Calculated properties

| compound | system | theory | remark | stable charge with the Fermi level at the VBM of β-Ga2O3 [e] | stable charge with the Fermi level at the CBM of β-Ga2O3 [e] |
|---|---|---|---|---|---|
| O vacancy defect near the interface of an amorphous SiO2 film with a β-Ga2O3(010) substrate | 0.9 Å into β-Ga2O3 from interface 1, site bonded to 3 Ga | hybrid DFT (HSE06) | one site in one model; shallow levels aren't counted | 2 | 0.00 |